Simulation summary

| formula | case | method | remark | result |
|---|---|---|---|---|
| neutral C atom interacting with a neutral Te atom in vacuum | lowest state found, referenced to the free atoms | scalar-relativistic Hartree-Fock | not checked against measurements | pair potential V(r) at r = 1.6 Å 0.592 eV; pair potential V(r) at r = 1.8 Å -1.440 eV |
| bare Ru(0001) surface | reaction Ru(tmm)(CO)3 → Ru(tmm)(CO)2* + CO* (Ru(tmm)(CO)3 = tricarbonyl(trimethylenemethane)ruthenium) at a full inhibitor layer of hexanethiol (bound by HexSH → C6H13S* + ½ H2; 5.7 per nm²), less one molecule per cell,, 1.57 nm² surface unit cell, gas-phase pressure of 10 Pa | transition-state theory on r2SCAN+rVV10 | not checked against measurements; from a constrained structure, not a true saddle; the inhibitors move aside, over an unknown barrier; the top may be a constrained point on the way into the layer; with estimated vibrations | Arrhenius activation energy for reaction from the adsorbed state (250 °C) 0.96 eV; log10(A / s⁻¹) for the reaction from the adsorbed state at 250 °C 12.8; base-10 logarithm of the unimolecular rate constant from the adsorbed state in s⁻¹ at 250 °C 3.6; log10 of the back-reaction rate constant in s⁻¹ at 250 °C -2.3; decadic logarithm of the reaction probability per incident molecule at 250 °C -9.4 |
| aqueous cleavage of the Ge-O bond of Ge(GeH3)3-OGeH3 (a cluster model of germanium's native oxide) by OH⁻ | with 3 extra explicit water molecules and 1 M etchant, via an associative route | ωB97M-V/C-PCM//B3LYP-D4 | this method missed its lab check | G_rel of the reactant complex (RC) at 25 °C, with the infinitely separated reactants set to zero 37.5 kJ/mol; G(TS1) − G(separated reactants) for Ge–O bond formation with H transfer at 25 °C 28.7 kJ/mol; relative Gibbs energy of the intermediate adduct (25 °C, separated reactants taken as zero) 27.9 kJ/mol; Gibbs free energy of the product complex relative to the separated reactants at 25 °C 12.5 kJ/mol |
| ferroelectric orthorhombic ZrO2 | nitrogen replacing oxygen (NO), Wyckoff 4a site, coordinated by 3 Zr and 1 O, mean neighbour distance 2.23 Å | DFT (r2SCAN) | - | unpaired-electron count n_unp at a net charge of +5 0.0; unpaired-electron count n_unp at a net charge of +4 1; unpaired-electron count n_unp at a net charge of +3 0.0; unpaired-electron count n_unp at a net charge of +2 1; unpaired-electron count n_unp at a net charge of 0 1; unpaired-electron count n_unp at a net charge of -1 0.0 |